First-principles data

PBEsol run on trigonal S2Sr3Te (space group P-3m1, #164) finished: static refractive index n(0) averaged over directions = 2.339, birefringence Δn (ne − no) = -0.035
PBEsol run on monoclinic CaS3Sn2SrTe (space group Pm, #6) (remark: doubtful) finished: static refractive index n(0) averaged over directions = 2.991
PBEsol run on Y3NO3 (space group R-3m) finished: static refractive index n(0) averaged over directions = 2.248, birefringence Δn (ne − no) = 0.087
PBEsol run on tetragonal NaRbTe (space group P4/nmm, #129) finished: static refractive index n(0) averaged over directions = 2.083
PBEsol run on orthorhombic Hf2O8SiSn (space group Cmmm, #65) finished: static refractive index n(0) averaged over directions = 2.117
PBEsol run on ScAlO3 (space group R-3) finished: static refractive index n(0) averaged over directions = 2.044, birefringence Δn (ne − no) = -0.059
PBEsol run on LiZnSeCl (space group R3m) finished: static refractive index n(0) averaged over directions = 2.142, birefringence Δn (ne − no) = -0.319
r2SCAN run on triclinic Bi2Cs2O5 (space group P1, #1), [100] axis strained by -2.25%, remaining dimensions unchanged finished: static refractive index n(0) averaged over directions = 1.916